Q: What does DFT-r2SCAN give for As1 Cd1 Ga1 S1 [Pmm2]?
A: The calculated lowest direct bandgap is 0.20 eV.

Task: estimate the DFT-HSE06 result for G-type La$_{2}$Si$_{2}$O$_{7}$.
Answer: calculated lowest direct bandgap 6.94 eV and calculated E$_{g}$^SOC 6.94 eV

Task: estimate the DFT-HSE06 result for CaBi2O5 [Pbca].
Answer: calculated lowest direct bandgap 1.72 eV

Q: What does DFT-HSE06 give for Cu3 Rb1 Se2 [P-3m1]?
A: The calculated lowest direct bandgap is 2.87 eV, the D$_{calc}$ is 4.14 g/cm3 and the formation energy ΔE$_{cp}$ relative to the most competing phases is -30 meV/atom.

Task: estimate the r2SCANh result for AlSiP3 [Pnma].
Answer: calculated lowest direct bandgap 1.98 eV, D$_{calc}$ 2.78 g/cm3 and formation energy ΔE$_{cp}$ relative to the most competing phases 13 meV/atom

Q: What does DFT-HSE06 give for Cd3 S1 Te2 [Cc]?
A: The calculated lowest direct bandgap is 1.49 eV.

Task: estimate the DFT-HSE06 result for defect chalcopyrite CdGa$_{2}$Se$_{4}$.
Answer: calculated lowest direct bandgap 2.40 eV and calculated E$_{g}$^SOC 2.25 eV
Experimentally, it has a smallest direct gap of 2.32 eV (thiogallate, 300 K, allowed transition, optical) and a band gap of 2.43 eV (defect chalcopyrite, 298 K).

Task: estimate the DFT-HSE06 result for Cr8O21 [P-1].
Answer: calculated lowest direct bandgap 2.59 eV

Q: What does DFT-HSE06 give for Nb1 O4 Ta1 [C2/m]?
A: The calculated lowest direct bandgap is 1.23 eV, the calculated E$_{g}$^SOC is 0.93 eV, the D$_{calc}$ is 6.94 g/cm3 and the formation energy ΔE$_{cp}$ relative to the most competing phases is 60 meV/atom.

Task: estimate the DFT-HSE06 result for Sr2Ga2O5 [Pbca].
Answer: calculated lowest direct bandgap 4.83 eV, calculated E$_{g}$^SOC 4.83 eV, D$_{calc}$ 5.05 g/cm3 and formation energy ΔE$_{cp}$ relative to the most competing phases 8 meV/atom

Q: What does DFT-HSE06 give for Cu2 Ge1 S3 Te1 Zn1 [Cm]?
A: The calculated lowest direct bandgap is 1.22 eV, the calculated E$_{g}$^SOC is 1.19 eV, the D$_{calc}$ is 4.87 g/cm3 and the formation energy ΔE$_{cp}$ relative to the most competing phases is 45 meV/atom.

Task: estimate the DFT-HSE06 result for Ag2 Be1 Sn1 Te4 [I-4].
Answer: calculated lowest direct bandgap 1.16 eV

Q: What does DFT-HSE06 give for Hg1 Mg1 S4 Zn2 [I-4]?
A: The calculated lowest direct bandgap is 2.60 eV.

Task: estimate the DFT-HSE06 result for Bi1 S6 Sc3 [P2$_{1}$/m].
Answer: calculated lowest direct bandgap 2.45 eV

Q: What does r2SCAN+rVV10 give for Ag2 As1 Li1 Se4 [I-42m]?
A: The calculated lowest direct bandgap is 0.47 eV.

Q: What does DFT-HSE06 give for microcline KAlSi$_{3}$O$_{8}$?
A: The calculated lowest direct bandgap is 6.91 eV.